First-principles data

N1 Pb1 Sb1 Sn1 (No. 156) was studied in GGA-PBEsol, where its average DOS within approximately ±0.2 eV of the Fermi level equals 0.319 states/eV per atom and its Fermi velocity averaged over the Fermi surface equals 9.976 10⁵ m/s.

Within GGA-PBE, Cd1 Mg2 (No. 63) (+2.4% uniaxial strain along [010]) is found to have an average DOS within approximately ±0.2 eV of the Fermi level of 0.337 states/eV per atom, a strain energy of 2.403 meV atom⁻¹ and a uniaxial stress (+ tensile, − compressive) of 1.375 GPa.

Ba1 Nb1 O6 Sr1 Zr1 (No. 99) (+2.4% biaxial strain in the (100) plane, other dimensions held) was studied in GGA-PBE, where its average DOS within approximately ±0.2 eV of the Fermi level equals 0.253 states/eV per atom, its strain energy equals 17.66 meV atom⁻¹ and its average of the two in-plane principal stresses (tension taken as positive) equals 8.072 GPa.

Within TPSS, Pd1 Pt1 Si2 (No. 31) (+2% biaxial strain in the (010) plane, other dimensions held) is found to have an average DOS within approximately ±0.2 eV of the Fermi level of 0.288 states/eV per atom.

Within AM05, HfWN (Cm) (+3.38% shear strain between [100] and [001]) is found to have an average DOS within approximately ±0.2 eV of the Fermi level of 0.341 states/eV per atom.

Within DFT-LDA, Co2 Fe2 Ni3 Pd1 (No. 25) (+4.5% shear strain between [100] and [010]) is found to have an average DOS within approximately ±0.2 eV of the Fermi level of 0.781 states/eV per atom, a spin polarization P close to the Fermi level of -57.71 % and a largest on-site spin moment of 2.859 μB.

Ca1 Pt5 (No. 191) (+1% biaxial strain in the (11-20) plane) was studied in r²SCAN, where its average DOS within approximately ±0.2 eV of the Fermi level equals 0.555 states/eV per atom.

Within DFT-LDA, Si2 Sn1 (No. 156) (on the lattice of GeSi2) is found to have an average DOS within approximately ±0.2 eV of the Fermi level of 0.090 states/eV per atom.